## SnBiSbS4 (R3m, rhombohedral)
rev-vdW-DF2 results
formation energy from the elements: -0.43 eV/atom